When monoclinic Li$_4$As$_2$O$_7$ (lithium diarsenate) in C2 is calculated with PBE, the atomic volume is 13.4 A^3/atom.

We ran HSE06 on tetragonal BaBe$_2$GaP$_3$ in P4$_2$/mmc and found that its calculated lowest direct bandgap is 0.49 eV.

When rhombohedral FeO$_2$Sc in R$\bar{3}$m is calculated with r2SCAN+U, the theoretical density is 4.23 g cm⁻³, the ΔE vs. competing phases is 211 meV/atom and the electronic density of states at the Fermi level N(E$_F$) is 0.06 per eV per atom.

We ran r2SCAN on TiCoSn in F-43m and found that its maximum on-site magnetic moment is 1.01 μB, its saturation magnetization is 0.00 T, its abs((N_↑ − N_↓)/(N_↑ + N_↓)) at E$_F$ is 0.0 % and its energy by which FM order is favored over the best competing order is -21 meV per magnetic atom. In experiments on TiCoSn (F-43m), the saturation moment per atom is 0.119 μB (C1_b half-Heusler).

When trigonal Be$_2$O$_8$P$_2$Sr in P321 is calculated with r2SCAN, the theoretical density is 3.17 g cm⁻³, the ΔE vs. competing phases is 11 meV/atom and the cohesive energy E$_c$ is 5.91 eV per atom. As measured, Be2O8P2Sr (strontiohurlbutite, P21/c) has a density of 3.244 g/cm³ (calculated from X-ray cell, X-ray diffraction).

We ran a study of an altermagnet's splitting in HSE06 (with r2SCAN's k-mesh correction) on RuOF2 in C2/c (remark: from a coarse k-mesh) and found that its HSE06-calculated average altermagnetic (AM) splitting of opposite-spin bands is 0.039 eV.

When orthorhombic CsHgS$_3$Y in Cmcm is calculated with r2SCAN+rVV10, the magnetization M is 0.00 μ_B/atom.

When orthorhombic Co$_2$Ga$_3$U$_3$ in Cmcm is calculated with r2SCAN, the magnetization M is 0.79 μ_B/atom.